First-principles data

With PBE, we obtain for rhombohedral potassium niobate (R3m) a density of 4.470 g/cm³, a mean distance to the nearest neighbour of 2.070 Å, a lattice constant a of 5.730 Å, a lattice constant c of 7.054 Å and a mean distance from the K site to its 6 nearest neighbours of 2.823 Å. In the lab, KNbO3 (distorted perovskite, Amm2) shows a density of 4.62 g/cm³.
With Stillinger-Weber (force field), we obtain for Cd2SSe (P-4m2) ((001) plane strained biaxially by -1.5%) a volume of 25.7 Å³/atom.